Simulation summary

formula; space group; system; method; result
Co3Sn2; R-3m; (10-11) surface; r²SCAN; specific surface energy 1.01 J/m2
α-PtO₂; P3̄m1, trigonal; -; HSE; computed minimum direct energy gap 3.51 eV
monoclinic barium manganese chromium oxide Ba₁₆Mn₇CrO₃₂; C2/m, monoclinic; -; r2SCAN+U; net magnetization 0.00 μB per atom
TiNbTc2; Fm-3m; -; r2SCAN+rVV10; K0 239 GPa
(201) monoclinic hafnium chromium carbide Hf₂Cr₂C₃ surface; C2/m, monoclinic; -; r2SCAN+rVV10; specific surface energy 2.41 J/m2
1T-PtS2; P-3m1; -; r²SCAN; K0 34 GPa
(001) monoclinic intermetallic Mg₇Pd₂Ga₂ surface; C2/m, monoclinic; -; r²SCAN; vacuum work function 3.62 eV
(0001) hexagonal intermetallic RbNi₂Al₉ surface; P6/mmm, hexagonal; without spin polarization; r²SCAN; specific surface energy 1.09 J/m2
tetragonal aluminum tin telluride Al₂SnTe; I4̄2d, tetragonal; -; r2SCAN+rVV10; net magnetization 0.00 μB per atom
orthorhombic strontium gallium germanide Sr₃GaGe₃; Imm2, orthorhombic; -; r²SCAN; "density ρ 4.79 g/cm3; formation energy with respect to competing phases 20 meV/atom; E_coh 3.50 eV per atom; Fermi-level density of states 0.38 per eV per atom"
monoclinic cesium copper palladium sulfide CsCuPdS₅; P2₁/m, monoclinic; -; r2SCAN+rVV10; mean atomic volume 22.8 Å3/atom
monoclinic palladium selenide Pd₅Se₄; P2₁/c, monoclinic; -; r2SCAN+rVV10; K0 117 GPa